Simulation summary

beta-MnB, ↑↓↑↓ spin order by DFT (LDA) (remark: doubtful: it includes the strain energy of another functional's geometry) => energy relative to the parallel start 107.2 meV per Mn atom
MnSnSe$_{4}$ (P2/m), moments aligned ↑↑↓↓ by r²SCAN+rVV10 (remark: doubtful) => energy relative to the parallel start 29.76 meV per Mn atom
MnNi3Ga2 (P-3m1), spins 120° spiral by AM05 (remark: doubtful) => energy relative to the parallel start 6.732 meV per Mn atom
MnIr$_{3}$ (I4/mmm), 120° spin spiral by hybrid DFT (HSE06) (remark: doubtful) => energy relative to the parallel start -107.2 meV per Mn atom